Q: What does LAK on r2SCAN geometries give for a Zn atom (bonded to 4 O; 3.41 Å from the defect) at interstitial H (charge -1; as H on metal; nearest metals Zn at 1.6 Å, Zn at 1.7 Å, In at 3.2 Å, In at 3.4 Å and Zn at 3.4 Å) in a-InGaZnO4 (low density, 5.53 g/cc) (remark: such values missed their lab check; a learned potential made the glass; usually not the lowest form at this charge)?
A: The quadrupole coupling C_Q of ⁶⁷Zn is -17.2 MHz.